DFT results

[r2SCAN+D4] trigonal AgTe(11-20) surface (P-3m1): work function = 5.1 eV
[DFT-r2SCAN] monoclinic Ti5ZrN5(131) surface (Cm): surface energy per unit area = 1.6 J m⁻²